formula & space group & functional & result \\
\hline
BiMnSe3 & P21/m & HSE06 & density of states within about 0.2 eV of the Fermi level 0.264 states/eV per atom; spin polarisation near the Fermi level 53.74 %; largest spin moment on one atom 3.913 μB \\
HfTi2SnS8 & P2/m & HSE06+D3(BJ) & computed widest gap near the Fermi level 0.559 eV; computed gap between filled and empty levels 0.559 eV \\